First-principles data

Task: estimate the r²SCAN result for a (1 0 0)-oriented YbAg₂Si₂ surface [I4/mmm] (film thickness 8.3 Å).
Answer: average nearest-neighbor distance ⟨dNN⟩ 2.541 angstrom, geometric slab thickness excluding atomic radii 6.394 angstrom and separation of the closest pair of atoms 2.247 angstrom

Task: estimate the HSE06 result for a neutral Si vacancy (site 4 of 6) in SnSi3 [P1] (32-atom cell).
Answer: computed highest occupied to lowest unoccupied eigenvalue gap 0.000 eV